First-principles data

[r²SCAN] amorphous In-Ga-Zn-O (In:Ga:Zn = 2:1:1), O atom (bonded to 2 In and 1 Ga; 3.75 Å from the defect) at an O vacancy holding two H (charge +2; as one H on metal and a hydroxyl; the missing O was bonded to 1 In, 1 Ga and 2 Zn; nearest metals In at 1.8 Å, Zn at 2.0 Å, Zn at 2.2 Å, Ga at 2.4 Å and Zn at 3.6 Å) (remark: not checked against measurements; a learned potential made the glass; without the cell's charged background, about 0.2 eV higher per unit of positive charge; with the core hole its sign may differ): O 1s BE shift (initial state only) vs. mean O BE of the defect-free film = 0.19 eV, initial-state chemical shift of the O 1s XPS binding energy from the same atom's defect-free value = 0.06 eV
[r2SCAN + T-matrix and Boltzmann transport] α-Ga2O3 (R-3c), C on Ga's site, charge +1, C relaxed off the site, no free-carrier scattering, 1e20 defects/cm³, averaged over directions (remark: this method missed its lab check on dopants that give free carriers; the defect's scattering is probably a little low): phonon thermal conductivity at 300 K with mean free paths limited to 20 nm by boundary scattering = 5.08 W/m-K, phonon thermal conductivity at 300 K with mean free paths limited to 100 nm by boundary scattering = 7.46 W/m-K, phonon thermal conductivity at 300 K with mean free paths limited to 1000 nm by boundary scattering = 10.8 W/m-K
[r2SCAN+rVV10] 8-monolayer-thick WS₂ film with AbA BcB CaC AbA BcB CaC AbA BcB stacking order, stacking sequence read from the bottom up, capital letters denote anions: lattice constant (fixed at the monolayer value) = 3.173 Å, electrostatic potential jump from the vacuum below to the vacuum above = -383.3 mV, 2D sheet polarization normal to the plane (positive toward the top) = -3.394 pC/m
[rev-vdW-DF2] CH₃CH₂CH₂CH adsorbed on the Mo (110) facet (remark: this method missed its lab check): formation energy ΔEf with respect to gaseous CH₄ and H₂ = 1.72 eV
[r2SCAN+rVV10] 3R-molybdenum disulfide (R3m), substitutional cobalt on the molybdenum site: Bader charge on Co for defect charge state q = -2 = 0.91 e
[RPBE//rev-vdW-DF2] the reaction SiFI3* → SiI3* + F* on Ni-terminated δ-Ni2Si(100) (axes b < a < c) (remark: only an estimate, as no saddle converged; further bonds break past the saddle): reaction barrier measured from the adsorbed reactant = 0.65 eV, saddle-point energy with respect to the gaseous reactant = 0.18 eV
[scalar-relativistic MP2] isolated system of one neutral rubidium atom and one neutral rhodium atom, state: lowest found, energy reference: free atoms (remark: not checked against measurements): potential energy of interaction with the atoms 0.45 Å apart = 3416.5 eV, potential energy of interaction with the atoms 0.5 Å apart = 2443.6 eV, potential energy of interaction with the atoms 0.6 Å apart = 1359.3 eV, potential energy of interaction with the atoms 0.7 Å apart = 814.8 eV, potential energy of interaction with the atoms 0.8 Å apart = 501.4 eV, potential energy of interaction with the atoms 0.9 Å apart = 305.8 eV
[LAK on r2SCAN geometries] amorphous In-Ga oxide (In:Ga = 3:1), In atom (bonded to 5 O; to 7 O without the defect; 3.68 Å from the defect) at interstitial H (charge -1; as H on metal; nearest metals Ga at 1.5 Å, In at 2.3 Å, In at 2.5 Å, In at 3.3 Å and Ga at 3.4 Å) (remark: such values missed their lab check, which had only other elements; a learned potential made the glass; usually not the lowest form at this charge; includes a lasting rearrangement of the glass): ¹¹⁵In quadrupole coupling C_Q (eQV_zz/h) = -261 MHz
[LAK on r2SCAN geometries] amorphous In-Ga-Zn oxide (In:Ga:Zn = 5:1:6), O atom (of those within 4 Å) whose 1s level changes most at an O vacancy (charge +2) (remark: such values missed their lab check; a learned potential made the glass; some sites aren't minima in HSE06; some sites include a lasting rearrangement of the glass): average absolute ¹⁷O quadrupole coupling constant C_Q for 16 sites = 3.33 MHz, smallest magnitude of C_Q = e²qQ/h for ¹⁷O among 16 sites = 0.99 MHz, 16-site maximum of the magnitude of C_Q = eQV_zz/h for O-17 = 5.29 MHz, 1σ spread in the magnitude of C_Q(¹⁷O) across 16 sites = 1.32 MHz
[GGA-PBEsol] CaTiO₃-based perovskite alloy with 1 Mg on the Ti sublattice and 2 La on the Ca sublattice per 8 formula units, lowest-energy config. found, stress = 0, SG P1, pseudocubic a ≤ b ≤ c (remark: not checked against measurements; the perovskite cell's tilts and polarity may come from its cation order; functionals disagree on how polar it is; includes local shifts around the defects): average polar displacement of Ti along a = 0.006 Å, average Ti polar off-centering along b = 0.008 Å, mean Ti polar displacement ⟨uc⟩ = 0.058 Å
[ωB97M-V//ωB97X-D3(BJ)] gas-phase addition of Si₂H₆ to MoO₂Br₂ to form MoO(SiH₃O)(SiH₃)Br₂ (remark: not checked against measurements): singlet TS enthalpy relative to isolated reactants (T = 298 K) = 132.3 kJ/mol
[r2SCAN on HSE06 geometries] 4H-SiC (P63mc), interstitial C, 4H polytype, charge -1, spin 1/2, about Cs symmetry, nucleus: C with 1 C at 1.43 Å and 2 Si at 1.78 Å, with the most spin (remark: in a test radical the isotropic part was over 25% off the all-electron value): ¹³C Fermi contact term a = 102 MHz, ¹³C anisotropic hyperfine parameter b (A∥ = a + 2b) = 60.6 MHz
[rev-vdW-DF2//r2SCAN+rVV10] amorphous Si₃N₄ film surface with NH₂ and NH site densities of 4.3 and 4.3 nm⁻², respectively, reaction [C6H5S]* + HfCl4 → Cl* + [C6H5S]HfCl3 at a full inhibitor layer of benzenethiol (bound by PhSH + NH2* → C6H5S* + NH3; 3.4 per nm²), less one molecule per cell,, 1.16 nm² surface unit cell (remark: not checked against measurements; its edge-sharing tetrahedra may be unusually reactive; one patch of a glass that a learned potential made; the slab has a lower form): adsorbed-product state energy with respect to the isolated reactants = -0.68 eV, overall energy change of reaction from isolated reactants to isolated products = 0.60 eV
[PW6B95-D3(BJ)//ωB97X-D3(BJ)] the gas-phase addition MoO2F2 + SiH2Cl2 → MoO(SiH2ClO)ClF2 (remark: not checked against measurements): ΔH of reaction at 298 K = -51.6 kJ/mol
[r²SCAN] sinoite (disilicon dinitride oxide), substitutional niobium on the silicon site: nearest-neighbour Nb–O distance, charge state +1 = 1.86 Å, off-center distance of the Nb dopant, charge state +1 = 0.12 Å, nearest-neighbour Nb–O distance, charge state 0 = 1.89 Å, off-center distance of the Nb dopant, charge state 0 = 0.23 Å, nearest-neighbour Nb–O distance, charge state -1 = 1.94 Å, off-center distance of the Nb dopant, charge state -1 = 0.31 Å
[r2SCAN+rVV10] unsupported 2-cation-layer slab model of the rutile (P42/mnm) GeO₂ (101) surface, uncovered surfaces (remark: not checked against measurements; the film left that phase as it relaxed, and what it became depends on the search; the k-mesh can miss a band edge): ionisation potential averaged over the two faces = 8.56 eV, Eea averaged over the two sides = 4.54 eV, calculated VBM–CBM gap (counting any surface states) = 4.02 eV
[B2GP-PLYP-D3(BJ)//ωB97X-D3(BJ)] gas-phase dissociative ionization e⁻ + Ti(MeCp)I3 → TiI3 + MeCp⁺ + 2 e⁻ (remark: not checked against measurements; the double hybrid and the other functionals disagree; a ground state's spin is unsure): thermochemical threshold at 0 K = 11.83 eV
[ωB97M-V//ωB97X-D3(BJ)] the gas-phase ion-pair formation e⁻ + InEt2(hmds) → InEt(hmds)⁺ + C2H5⁻ + e⁻, hmds: bis(trimethylsilyl)amido (remark: not checked against measurements): thermochemical threshold at 0 K = 8.36 eV
[r²SCAN] amorphous InGaZnO4 of low density (5.24 g/cm³), Zn atom (bonded to 4 O; 3.59 Å from the defect) at an O vacancy (charge 0; the missing O was bonded to 2 In and 1 Zn; nearest metals In at 1.6 Å, In at 1.7 Å, Zn at 2.2 Å, Ga at 3.2 Å and Zn at 3.3 Å) (remark: not checked against measurements; a learned potential made the glass; with the core hole its sign may differ): Zn 1s BE shift (initial state only) vs. mean Zn BE of the defect-free film = -0.25 eV, initial-state chemical shift of the Zn 1s XPS binding energy from the same atom's defect-free value = 0.14 eV
[HSE06 on r2SCAN geometries] amorphous In-Ga-Zn-O (In:Ga:Zn = 3:1:2), O atom (bonded to 2 In and 1 Ga; to 3 In and 1 Ga without the defect; 3.12 Å from the defect) at an O vacancy (charge 0; the missing O was bonded to 2 In, 1 Ga and 1 Zn; nearest metals In at 1.5 Å, In at 1.7 Å, Ga at 2.3 Å, Zn at 2.9 Å and Ga at 3.4 Å) (remark: such values missed their lab check; a learned potential made the glass; includes a lasting rearrangement of the glass): ¹⁷O NMR quadrupolar coupling parameter C_Q = -4.01 MHz
[transition-state theory on ωB97M-V//r2SCAN+rVV10 with a CCSD(T) cluster correction] H-covered Si(001)-2×1, with its top two layers of Ge, reaction H* + H* → H2(g) (recombinative desorption; both atoms leave one Ge atom) with both atoms from the first of two neighbouring top atoms that aren't dimerised (GeH-H and GeH-H), 2.36 nm² cell (remark: r2SCAN+rVV10 missed its lab check on barriers): log k (base 10, s⁻¹), 400 °C = 0.6, log k (base 10, s⁻¹), 600 °C = 3.6, log k (base 10, s⁻¹), 800 °C = 5.5, log k (base 10, s⁻¹), 1000 °C = 6.8
[rev-vdW-DF2] solid C3H9B (SMILES CB(C)C), molecular crystal, space group C2/c, Z = 4 in the primitive cell (remark: this method missed its lab check on differences between like compounds; probably too high, as the crystal has no thermal expansion or disorder; the volume may be wrong, to judge by measurements): Δ_subS at 298 K and 1 bar = 154 J/(mol K)
[GGA-PBEsol] SiO₂ (amorphous, surface OH: 4.1 nm⁻²), band of the Si-O stretch of OH bonded to Si (mixed with the motion of the slab's own bonds; the higher in wavenumber of 2 such; 2 modes per cell) at the reacting site before the step O-H* + O-Hf(C5H5)(NMe2)2* → (O)2Hf(C5H5)(NMe2)* + HNMe2 (earlier: HfCp(NMe2)3 binds at O-H and loses NMe2 as HNMe2), 1.5 nm² supercell (remark: not checked against measurements; one small patch, and a learned potential made the glass; rough, from few k-points): IIR per cell (in-plane, x + y) = 180 km/mol
[ωB97X-D3(BJ)] the gas-phase protolysis WO2Cl2 + HI → WO2ClI + HCl: first reactant's reacting W–Cl bond length = 2.25 Å, Mayer bond order of the reacting W-Cl bond in the first reactant = 1.09, W partial charge in the first reactant (Hirshfeld scheme) = 0.78 e, H–I bond length (reacting bond, second reactant) = 1.61 Å, Mayer bond order (MBO) of the reactive H–I bond in the second reactant = 0.99